First-principles data

When the reaction La(OCH3)2* + Cl* → La vacancy + LaCl(OCH3)2(g) at a top La atom (originally bonded to 8 Cl) on LaCl3(10-10) (1.96 nm² cell) is calculated with ωB97M-V//r2SCAN+rVV10 (remark: not checked against measurements), the desorption energy of the etch product is 5.49 eV. When charge-compensated La-doped tetragonal HfO₂ (P42/nmc) with La on 12.5% of cation sites and vacancies on 3.12% of O sites (coherent with the (111) plane of the polar phase at 0% biaxial strain, in its own most stable orientation, one SQS supercell (Hf₂₈La₄O₆₂)) is calculated with r2SCAN+rVV10 (remark: this method missed its lab check; the tetragonal cell is distorted, and is tetragonal only on average; nearer to cubic than to tetragonal), the energy relative to the polar Pca21 film is -14.4 meV per formula unit. We ran r2SCAN + one-dimensional multiphonon theory with HSE06 coupling on Y on Hf's site next to interstitial H in monoclinic HfO2 in P21/c (net spin 1 μB at charge -1 and 0 μB at charge -2, in a metastable form at charge -1) (remark: one charge is never the lowest (negative U); the pair isn't bound at some charges; the host also self-traps holes; from an extrapolated curve; other routes probably dominate; near or past the s-wave limit, so it only shows fast capture; depends on where the coupling is taken; such values missed their lab check badly, and real capture can be far faster) and found that its direct multiphonon capture cross-section at 300 K (hole capture at charge -2) is 8.9e-14 cm². When SiH₃SiH₂ adsorbed on Si-terminated IrSi(011) (b < a < c) precovered with 8.9 Cl nm⁻² (slab cell with a surface area of 1.57 nm²) is calculated with rev-vdW-DF2, the net Bader charge on the adsorbate is 0.70 e, the work function change on adsorption is -0.19 eV and the highest harmonic wavenumber of the adsorbate is 2199 cm-1. When the decomposition of surface-bound CHCHCCHCCH to surface-bound CHCCHCCHC and hydrogen adatom on Rh(100) is calculated with r2SCAN+rVV10//rev-vdW-DF2 (remark: not checked against measurements), the reaction energy (each species adsorbed separately) is -0.04 eV. We ran HSE06 on Si on Ga's site with added H near the interface of Al2O3 on GaN(0001) (interface 1 (Al₂O₃ on Ga-polar GaN(0001)), 6.1 Å into the GaN) (remark: one site in one model; one charge is only metastable; the passivant doesn't stay bonded at the defect; this method missed its lab check) and found that its transition level above valence band of GaN (+2/+1) is 3.46 eV. When a C atom (in CH3Zn; bonded to 3 H and Zn) of reacted ZnMe2 (split into CH3Zn (on Ge) and CH3 (on Si)) on hydrogen-passivated Si₀.₅Ge₀.₅(100)-2×1 surface (one H on each dimer atom) (adsorption density 0.82 nm⁻²) is calculated with HSE06 ΔSCF on r2SCAN+rVV10 geometries (remark: not checked against measurements; one random arrangement of the alloy; other products may be lower; a charge-transfer final state, so the main line may lie higher), the core-level C 1s binding-energy shift (relative to C bonded to 3 H and Zn in gaseous ZnMe2) is -1.00 eV. We ran r2SCAN molecular dynamics on the As primary knock-on atom (PKA) in GaInAs₂ (CuAu-ordered zinc blende structure, bonded to 2 Ga and 2 In, 144-atom cell at 0 K, kicked along [1 -0.15 -0.7], 42° from pointing at a bonded neighbour, on a line that passes 1.1 Å from the As atom 4.2 Å ahead) and found that its greatest kinetic energy of any other atom (after a recoil of 6.91 eV) is 1.7 eV, its greatest kinetic energy of any other atom (after a recoil of 8.29 eV) is 2.1 eV, its greatest kinetic energy of any other atom (after a recoil of 9.95 eV) is 1.6 eV, its greatest kinetic energy of any other atom (after a recoil of 11.9 eV) is 1.6 eV, its greatest kinetic energy of any other atom (after a recoil of 14.3 eV) is 1.7 eV and its greatest kinetic energy of any other atom (after a recoil of 15.7 eV) is 1.8 eV. We ran r2SCAN on the Cᵢ-V_Al associate in Al₃Zr₄ in P6/mmm, hexagonal (in a hole beside the vacant site) (remark: not checked against measurements) and found that its formation energy relative to that of off-center C on Al's site is -0.14 eV, its formation energy relative to that of C's most stable site (extreme Zr-rich limit, where a native defect costs no energy) is 0.56 eV, its formation energy relative to that of C's most stable site (extreme Al-rich limit, where a native defect costs no energy) is 2.34 eV and its formation energy relative to that of C's most stable site (chemical potentials midway between their two extremes) is 1.45 eV. When the etch step (*Si)SiI3 + HI(g) → *SiH + SiI4(g) (HI breaking the last Si-Si back bond; once the site has reacted with 2 HI) on H/Si(111) at a coverage of one H on every top-layer Si atom (A_cell = 1.15 nm²) is calculated with RPBE//r2SCAN+rVV10 (remark: not checked against measurements; may include the relief of strain in an etched pit; other bonds change too; the product probably lies well above its usual form), the reaction energy (from the separated reactants to the separated products) is -1.45 eV. When a free-standing (0001) film of 6 cation layers cut from wurtzite (P63mc) GaN (2×2 cell, with 2 × (OH⁻ added on the positive face and H⁺ added on the negative face) per 35 Å² cell) is calculated with PBEsol on r2SCAN+rVV10 geometries (remark: not checked against measurements; unsure, as the film's gap is nearly or fully closed in r2SCAN+rVV10; includes the effect of the field from its faces' net charge), the excess energy per surface area (mean of both faces, relative to the crystal and free H2O at 0 K) is 1.008 J/m², the energy relative to the bulk wurtzite (P63mc) phase and free H2O at 0 K is 184.2 meV per cation and the energy change from the bare film (per pair of charges put on the faces, taking up H2O, negative if favorable) is -4.554 eV. When a surface Co atom (bonded to 9 Co, and to 2 C of the adsorbate; 0.1 Å above the adsorbate-free surface's top heavy atom) beside intact adsorbed C2H4 on uncovered (0001) face of cobalt (adsorption density 1.19 nm⁻²) is calculated with r2SCAN+rVV10, the shortest bond length Co-Co is 2.44 Å, the longest bond length Co-Co is 2.49 Å and the bond length Co-C (to the adsorbate) is 2.06 Å.